Computed values

monoclinic HfO2 [P21/c], lanthanum-barium pair (La_Hf–Ba_Hf) / hybrid DFT (HSE06) (remark: the host may rearrange around Ba_Hf–La_Hf(0); the host may rearrange around Ba_Hf(0)) / binding energy (positive if they attract) (Ba_Hf(0) + La_Hf(0) → Ba_Hf–La_Hf(0)) 0.37 eV